DFT results

formula; symmetry; system; functional; remark; formation energy [eV per atom]
HfZr₂NbO₈; R-3m; -; MACE-MPA-0 (machine-learned potential); -; -3.26
ordered TiSe₀.₅S₀.₅; P-6m2; -; GGA-PBEsol; -; -1.39
HfMoN2; P-6; -; MACE-MPA-0 (machine-learned potential); -; -0.93
ordered Sn₀.₂₅Ge₀.₂₅Si₀.₅O₂; P321; ordered, space group P321, 100% unlike pairs; r²SCAN; doubtful: it includes the strain energy of another functional's geometry; -2.30
MgGeSb₂; Pna2₁; -; GGA-PBE; -; -0.07
GdB6; Pm-3m; -; GGA-PBEsol; -; -0.46
LuTaO₄; Pmn2₁; -; LDA; doubtful: it includes the strain energy of another functional's geometry; -3.47
Pd2NBr; P42; -; r²SCAN; doubtful: it includes the strain energy of another functional's geometry; 0.34
Pb3Ge3Si4; Imm2; -; revPBE; doubtful: it includes the strain energy of another functional's geometry; 0.28
YCuOS; Pmm2; -; MACE-MPA-0 (machine-learned potential); -; -1.79
SbAlPAs; P3m1; -; GGA-PBE; -; -0.04
RbLaGe₂O₆; P4/mmm; -; GGA-PBEsol; -; -2.16